At the TPSS level, neutral F in an interstitial position (F_i) in In3PAs2 [P63mc] (36-atom cell, from the pure elements) (remark: doubtful: it includes the strain energy of another functional's geometry) shows a formation energy E_f of -2.18 eV.
At the r2SCAN meta-GGA level, a neutral vacant Co site (Va_Co) in Cr2Co [I4/mmm] (27-atom cell, Co-rich) shows a formation energy E_f of 2.38 eV.
According to MACE-MPA-0 (machine-learned potential), a neutral As vacancy (next to 3 Ir and 6 Zr) in ZrIrAs [P31m] (27-atom cell, from the pure elements) has a formation energy E_f of 2.17 eV.
According to optB88-vdW, a neutral vacant O site (Va_O) (site 1 of 3) in BaO6Br2 [C2/c] (36-atom cell, from the pure elements) (remark: doubtful: it includes the strain energy of another functional's geometry) has a formation energy E_f of 0.82 eV.
According to rVV10, a neutral vacant Sn site (Va_Sn) (site 1 of 5) in Sn7ZnO8 [Amm2] (32-atom cell, from the pure elements) has a formation energy E_f of 2.66 eV.
According to DFT (PBEsol), neutral C in an interstitial position (C_i) in LaAu2AgAl2 [P-3m1] (24-atom cell, from the pure elements) (remark: doubtful: it relaxed to a cell whose proportions differ from the given one's by over 8%) has a formation energy E_f of 1.52 eV.
At the MACE-MPA-0 (machine-learned potential) level, a neutral Nb-on-Si antisite in NbSi2 [P3112] (27-atom cell, Si-rich) shows a formation energy E_f of 3.43 eV.
According to BLYP, neutral antisite Ti on the Ni sublattice (Ti_Ni) (site 1 of 4) in Ti3MoNi4Si4 [Pm] (24-atom cell, from the pure elements) (remark: doubtful: it includes the strain energy of another functional's geometry) has a formation energy E_f of 1.89 eV.
According to DFT (PBEsol), a neutral Se-on-C antisite in a sheet of Ta3CSe3 (28-atom cell, from the pure elements) has a formation energy E_f of 2.96 eV.
According to optB88-vdW, a neutral W-on-Ta antisite in Ta2WMo2Si3 [C2/c] (32-atom cell, from the pure elements) (remark: doubtful: it includes the strain energy of another functional's geometry) has a formation energy E_f of 0.63 eV.
At the HSE06 hybrid DFT level, neutral antisite Ca on the In sublattice (Ca_In) (5-fold site) in Ca2Zn4In3Ga [P-4m2] (30-atom cell, from the pure elements) (remark: doubtful: it includes the strain energy of another functional's geometry) shows a formation energy E_f of 0.77 eV.
According to r2SCAN+D3(BJ)-ATM, a neutral vacant Sc site (Va_Sc) (next to 2 Ge, 10 Sc and 3 Te) in Sc10Ge3Te3 [P-62m] (32-atom cell, from the pure elements) has a formation energy E_f of 1.76 eV.
According to r2SCAN meta-GGA, a neutral vacant O site (Va_O) (site 1 of 4) in VP2O7 [P1] (40-atom cell, from the pure elements) has a formation energy E_f of 2.67 eV.
According to PET-MAD-S 1.6 (machine-learned potential), neutral antisite Zn on the Sb sublattice (Zn_Sb) (4-fold site) in Ca3Cu2Zn2Sb4 [P-3m1] (44-atom cell, from the pure elements) has a formation energy E_f of 1.98 eV.
According to SevenNet-0 (machine-learned potential), a neutral Ba vacancy (next to 5 Ag and 2 Ga) in Ba4Ag3Ga [Pmm2] (32-atom cell, from the pure elements) has a formation energy E_f of 1.52 eV.
According to HSE06 hybrid DFT, a neutral vacant Mg site (Va_Mg) (site 3 of 3) in Mg3ZnO4 [C2/m] (32-atom cell, from the pure elements) (remark: doubtful: it includes the strain energy of another functional's geometry) has a formation energy E_f of 9.46 eV.
At the DFT (PBEsol) level, a neutral vacant As site (Va_As) (site 2 of 6) in Ga4PAs3 [P3m1] (48-atom cell, from the pure elements) (remark: doubtful) shows a formation energy E_f of 3.12 eV.
According to N12, a neutral Sb-on-Ga antisite (site 3 of 3) in In3Ga3As4Sb2 [Pmm2] (24-atom cell, from the pure elements) (remark: doubtful: it includes the strain energy of another functional's geometry) has a formation energy E_f of 1.54 eV.
At the HSE06+D3(BJ) level, neutral antisite S on the Se sublattice (S_Se) (site 7 of 7) in In8Se7S [P3m1] (48-atom cell, from the pure elements) (remark: doubtful: it includes the strain energy of another functional's geometry) shows a formation energy E_f of -0.17 eV.
At the DFT-LDA level, a neutral vacant Si site (Va_Si) in FeAlSi [I4mm] (27-atom cell, from the pure elements) (remark: doubtful: it includes the strain energy of another functional's geometry) shows a formation energy E_f of 0.03 eV.
According to r2SCAN meta-GGA, neutral antisite Si on the Co sublattice (Si_Co) in Hf3Co4Si4 [Immm] (33-atom cell, from the pure elements) (remark: doubtful: it includes the strain energy of another functional's geometry) has a formation energy E_f of 0.56 eV.
At the PET-OMat-S (machine-learned potential) level, a neutral vacant Nb site (Va_Nb) in HfNbO4 [P-421m] (24-atom cell, from the pure elements) shows a formation energy E_f of 4.17 eV.
At the DFT (PBEsol) level, a neutral vacant Sn site (Va_Sn) (5-fold site) in Ba2Mg4Sn3Ge [P-4m2] (30-atom cell, from the pure elements) shows a formation energy E_f of 1.88 eV.
According to r2SCAN+rVV10, a neutral vacant S site (Va_S) in Pd3NiS4 [P42/m] (32-atom cell, from the pure elements) has a formation energy E_f of 3.42 eV.